We ran transition-state theory on rev-vdW-DF2//r2SCAN+rVV10 on butanethiol adsorbed on amorphous Si2N2O with surface coverages of 1.7 nm⁻² for NH2, 3.4 nm⁻² for OH and 3.4 nm⁻² for NH (1.18 nm² cell) (remark: not checked against measurements; one patch of a glass that a learned potential made; the slab has a lower form) and found that its Ea(molecular desorption, 250 °C) in the Arrhenius rate law is 0.57 eV, its common logarithm of k_des in s⁻¹ for the molecularly adsorbed species leaving intact at 150 °C is 10.3, its common logarithm of k_des in s⁻¹ for the molecularly adsorbed species leaving intact at 250 °C is 11.6, its common logarithm of k_des in s⁻¹ for the molecularly adsorbed species leaving intact at 350 °C is 12.4 and its common logarithm of k_des in s⁻¹ for the molecularly adsorbed species leaving intact at 450 °C is 13.0.
When (cyclopentadienyl)tris(dimethylamido)hafnium adsorbed on a full inhibitor layer of pivalic acid (bound by tBuCOOH → C5H9O2* + ½ H2; 3.8 per nm²), less one molecule per cell, on clean (0001) facet of Ru (1.57 nm² cell) is calculated with transition-state theory on r2SCAN+rVV10 (remark: not checked against measurements; with estimated vibrations), the Ea(molecular desorption, 250 °C) in the Arrhenius rate law is 0.64 eV, the log10(A_des / s⁻¹) for molecular desorption at 250 °C is 19.1, the common logarithm of k_des in s⁻¹ for the molecularly adsorbed species leaving intact at 150 °C is 11.5 and the common logarithm of k_des in s⁻¹ for the molecularly adsorbed species leaving intact at 250 °C is 13.0.
When tetrakis(dimethylamido)hafnium adsorbed on a full inhibitor layer of hexanethiol (bound by HexSH → C6H13S* + ½ H2; 6.1 per nm²), less one molecule per cell, on clean (110) facet of W (1.48 nm² cell) is calculated with transition-state theory on optB88-vdW//r2SCAN+rVV10 (remark: not checked against measurements; the reference layer relaxed to a lower form; with estimated vibrations), the Ea(molecular desorption, 250 °C) in the Arrhenius rate law is 0.92 eV, the common logarithm of k_des in s⁻¹ for the molecularly adsorbed species leaving intact at 150 °C is 8.2, the common logarithm of k_des in s⁻¹ for the molecularly adsorbed species leaving intact at 250 °C is 10.3 and the common logarithm of k_des in s⁻¹ for the molecularly adsorbed species leaving intact at 350 °C is 11.7.
We ran transition-state theory on ωB97M-V//r2SCAN+rVV10 on pyridine adsorbed on amorphous MoO3 with 4.1 OH per nm² (a model of molybdenum's native oxide) (1.46 nm² cell) (remark: not checked against measurements; one patch of a glass that a learned potential made) and found that its Ea(molecular desorption, 250 °C) in the Arrhenius rate law is 0.77 eV, its common logarithm of k_des in s⁻¹ for the molecularly adsorbed species leaving intact at 150 °C is 8.3, its common logarithm of k_des in s⁻¹ for the molecularly adsorbed species leaving intact at 250 °C is 10.0, its common logarithm of k_des in s⁻¹ for the molecularly adsorbed species leaving intact at 350 °C is 11.2 and its common logarithm of k_des in s⁻¹ for the molecularly adsorbed species leaving intact at 450 °C is 12.0.
We ran transition-state theory on rev-vdW-DF2//r2SCAN+rVV10 on tetrakis(dimethylamido)zirconium adsorbed on a-Al2O3 with an OH site density of 7.2 sites/nm² (1.11 nm² cell) (remark: not checked against measurements; crowded by its periodic images; includes a surface proton's move; one patch of a glass that a learned potential made; the slab has a lower form) and found that its Ea(molecular desorption, 250 °C) in the Arrhenius rate law is 1.66 eV, its common logarithm of k_des in s⁻¹ for the molecularly adsorbed species leaving intact at 150 °C is 4.1, its common logarithm of k_des in s⁻¹ for the molecularly adsorbed species leaving intact at 250 °C is 7.9, its common logarithm of k_des in s⁻¹ for the molecularly adsorbed species leaving intact at 350 °C is 10.4 and its common logarithm of k_des in s⁻¹ for the molecularly adsorbed species leaving intact at 450 °C is 12.3.
We ran transition-state theory on r2SCAN+rVV10 on bis(ethylcyclopentadienyl)ruthenium adsorbed on a full inhibitor layer of (dimethylamino)trimethylsilane (bound by SiMe3(NMe2) + H* → SiC3H9* + C2H7N; 0.7 per nm²) on methylated amorphous SiO2 (a model of SiOCH), with 2.8 Si-CH3 and 1.4 OH per nm² (1.45 nm² cell) (remark: not checked against measurements; one patch of a glass that a learned potential made; the slab may have a lower form; with estimated vibrations) and found that its Ea(molecular desorption, 250 °C) in the Arrhenius rate law is 0.61 eV, its log10(A_des / s⁻¹) for molecular desorption at 250 °C is 18.2, its common logarithm of k_des in s⁻¹ for the molecularly adsorbed species leaving intact at 150 °C is 10.9 and its common logarithm of k_des in s⁻¹ for the molecularly adsorbed species leaving intact at 250 °C is 12.4.
We ran transition-state theory on rev-vdW-DF2//r2SCAN+rVV10 on HfI4 adsorbed on clean C54-TiSi2(001) surface (1.57 nm² cell) (remark: not checked against measurements; the slab has a lower form) and found that its Ea(molecular desorption, 250 °C) in the Arrhenius rate law is 4.50 eV, its common logarithm of k_des in s⁻¹ for the molecularly adsorbed species leaving intact at 150 °C is -34.9, its common logarithm of k_des in s⁻¹ for the molecularly adsorbed species leaving intact at 250 °C is -24.6, its common logarithm of k_des in s⁻¹ for the molecularly adsorbed species leaving intact at 350 °C is -17.7 and its common logarithm of k_des in s⁻¹ for the molecularly adsorbed species leaving intact at 450 °C is -12.7.
When bis(cyclopentadienyl)dihydridomolybdenum adsorbed on a full inhibitor layer of (dimethylamino)trimethylsilane (bound by SiMe3(NMe2) → SiC5H14N* + ½ H2; 2.0 per nm²), less one molecule per cell, on bare Mo(110) (1.54 nm² cell) is calculated with transition-state theory on rev-vdW-DF2//r2SCAN+rVV10 (remark: not checked against measurements; with estimated vibrations), the Ea(molecular desorption, 250 °C) in the Arrhenius rate law is 2.60 eV, the common logarithm of k_des in s⁻¹ for the molecularly adsorbed species leaving intact at 150 °C is -12.5, the common logarithm of k_des in s⁻¹ for the molecularly adsorbed species leaving intact at 250 °C is -6.5 and the common logarithm of k_des in s⁻¹ for the molecularly adsorbed species leaving intact at 350 °C is -2.5.
When tricarbonyl(trimethylenemethane)ruthenium adsorbed on wz-CoO(0001) with 5.7 bridging OH nm⁻², as a model of the native oxide on cobalt (1.40 nm² cell) is calculated with transition-state theory on optB88-vdW//r2SCAN+rVV10 (remark: not checked against measurements; this method nearly closes the oxide's gap), the Ea(molecular desorption, 250 °C) in the Arrhenius rate law is 0.55 eV, the common logarithm of k_des in s⁻¹ for the molecularly adsorbed species leaving intact at 150 °C is 10.5, the common logarithm of k_des in s⁻¹ for the molecularly adsorbed species leaving intact at 250 °C is 11.7, the common logarithm of k_des in s⁻¹ for the molecularly adsorbed species leaving intact at 350 °C is 12.6 and the common logarithm of k_des in s⁻¹ for the molecularly adsorbed species leaving intact at 450 °C is 13.2.
We ran transition-state theory on HSE06-D3(BJ)//r2SCAN+rVV10 on (cyclopentadienyl)tris(dimethylamido)hafnium adsorbed on a full inhibitor layer of ethanol (bound by EtOH + OH* → C2H5O* + H2O; 5.9 per nm²), less one molecule per cell, on a-HfO2 with an OH site density of 6.7 sites/nm² (1.19 nm² cell) (remark: not checked against measurements; one patch of a glass that a learned potential made; with estimated vibrations) and found that its Ea(molecular desorption, 250 °C) in the Arrhenius rate law is 0.90 eV, its common logarithm of k_des in s⁻¹ for the molecularly adsorbed species leaving intact at 150 °C is 8.4, its common logarithm of k_des in s⁻¹ for the molecularly adsorbed species leaving intact at 250 °C is 10.4 and its common logarithm of k_des in s⁻¹ for the molecularly adsorbed species leaving intact at 350 °C is 11.8.
When HfCl4 adsorbed on a full inhibitor layer of butanethiol (bound by BuSH + OH* → C4H9S* + H2O; 3.1 per nm²), less one molecule per cell, on a-Ta2O5 with an OH site density of 4.7 sites/nm² (1.27 nm² cell) is calculated with transition-state theory on r2SCAN+rVV10 (remark: not checked against measurements; one patch of a glass that a learned potential made; the slab has a lower form; with estimated vibrations), the Ea(molecular desorption, 250 °C) in the Arrhenius rate law is 1.80 eV, the log10(A_des / s⁻¹) for molecular desorption at 250 °C is 17.3, the common logarithm of k_des in s⁻¹ for the molecularly adsorbed species leaving intact at 150 °C is -4.2, the common logarithm of k_des in s⁻¹ for the molecularly adsorbed species leaving intact at 250 °C is 0.0 and the common logarithm of k_des in s⁻¹ for the molecularly adsorbed species leaving intact at 350 °C is 2.7.
When WCl5 adsorbed on bare Co(0001) (0.84 nm² cell) is calculated with transition-state theory on rev-vdW-DF2//r2SCAN+rVV10 (remark: this method missed its lab check on desorption; its electronic state is in doubt), the Ea(molecular desorption, 250 °C) in the Arrhenius rate law is 3.67 eV, the common logarithm of k_des in s⁻¹ for the molecularly adsorbed species leaving intact at 150 °C is -25.7, the common logarithm of k_des in s⁻¹ for the molecularly adsorbed species leaving intact at 250 °C is -17.3, the common logarithm of k_des in s⁻¹ for the molecularly adsorbed species leaving intact at 350 °C is -11.7 and the common logarithm of k_des in s⁻¹ for the molecularly adsorbed species leaving intact at 450 °C is -7.6.
When 1-octanethiol adsorbed on a-Si3N4 surface bearing 4.3 NH2 groups and 4.3 NH groups per nm² (2.33 nm² cell) is calculated with transition-state theory on r2SCAN+rVV10 (remark: not checked against measurements; one patch of a glass that a learned potential made; the slab has a lower form), the Ea(molecular desorption, 250 °C) in the Arrhenius rate law is 0.94 eV, the log10(A_des / s⁻¹) for molecular desorption at 250 °C is 19.3, the common logarithm of k_des in s⁻¹ for the molecularly adsorbed species leaving intact at 150 °C is 8.1, the common logarithm of k_des in s⁻¹ for the molecularly adsorbed species leaving intact at 250 °C is 10.2, the common logarithm of k_des in s⁻¹ for the molecularly adsorbed species leaving intact at 350 °C is 11.7 and the common logarithm of k_des in s⁻¹ for the molecularly adsorbed species leaving intact at 450 °C is 12.7.
We ran transition-state theory on optB88-vdW//r2SCAN+rVV10 on tetrakis(tert-butoxo)hafnium adsorbed on clean (111) facet of Cu (1.48 nm² cell) (remark: not checked against measurements) and found that its Ea(molecular desorption, 250 °C) in the Arrhenius rate law is 1.28 eV, its common logarithm of k_des in s⁻¹ for the molecularly adsorbed species leaving intact at 150 °C is 6.7, its common logarithm of k_des in s⁻¹ for the molecularly adsorbed species leaving intact at 250 °C is 9.7, its common logarithm of k_des in s⁻¹ for the molecularly adsorbed species leaving intact at 350 °C is 11.6 and its common logarithm of k_des in s⁻¹ for the molecularly adsorbed species leaving intact at 450 °C is 13.0.
We ran transition-state theory on optB88-vdW//r2SCAN+rVV10 on HfCl4 adsorbed on a full inhibitor layer of 3-hexyne (bound by hexyne → C6H9* + ½ H2; 3.0 per nm²), less one molecule per cell, on clean (111) facet of Pt (1.67 nm² cell) (remark: not checked against measurements; with estimated vibrations) and found that its Ea(molecular desorption, 250 °C) in the Arrhenius rate law is 1.14 eV, its common logarithm of k_des in s⁻¹ for the molecularly adsorbed species leaving intact at 150 °C is 3.5, its common logarithm of k_des in s⁻¹ for the molecularly adsorbed species leaving intact at 250 °C is 6.1 and its common logarithm of k_des in s⁻¹ for the molecularly adsorbed species leaving intact at 350 °C is 7.9.
We ran transition-state theory on optB88-vdW//r2SCAN+rVV10 on bis(cyclopentadienyl)dihydridomolybdenum adsorbed on hydroxylated m-ZrO2(-111) with 4.5 bridging OH/nm² (1.33 nm² cell) (remark: not checked against measurements; includes a rearrangement of the surface) and found that its Ea(molecular desorption, 250 °C) in the Arrhenius rate law is 0.95 eV, its common logarithm of k_des in s⁻¹ for the molecularly adsorbed species leaving intact at 150 °C is 5.9, its common logarithm of k_des in s⁻¹ for the molecularly adsorbed species leaving intact at 250 °C is 8.1, its common logarithm of k_des in s⁻¹ for the molecularly adsorbed species leaving intact at 350 °C is 9.6 and its common logarithm of k_des in s⁻¹ for the molecularly adsorbed species leaving intact at 450 °C is 10.6.